{"formula": "Ca6Te2Se3", "sg": "C2/m", "xc": "DFT (PBEsol)", "G_H [GPa]": 25.35, "aggregate Young's modulus Y (VRH) [GPa]": 62.60, "isotropic Poisson ratio (VRH)": 0.235, "isotropic aggregate V_P [km s⁻¹]": 4.402, "polycrystalline transverse sound velocity [km s⁻¹]": 2.592}
{"formula": "Cu2Al2SeSTe2", "sg": "C2", "xc": "hybrid DFT (HSE06)", "formation enthalpy [eV atom⁻¹]": -0.66}
{"formula": "Y3Al4Ge2", "sg": "P-62m", "xc": "DFT (r2SCAN)", "formation enthalpy [eV atom⁻¹]": -0.65}
{"formula": "W2RuN", "sg": "P-6m2", "xc": "PET-OMat-S (machine-learned potential)", "C44 [GPa]": 110.0, "isotropic Poisson ratio (VRH)": 0.323, "isotropic aggregate V_P [km s⁻¹]": 5.484, "polycrystalline transverse sound velocity [km s⁻¹]": 2.804, "Debye temperature from elastic constants [K]": 400.1}